Calculated properties

[HSE06-D3(BJ) on r2SCAN+rVV10 geometries] one Kr atom on free-standing monolayer 1H-MoS2 with a hole of one ring (three Mo and three S columns), in its physisorption well: theoretical Γ-point band gap (72-atom sheet supercell) = 0.59 eV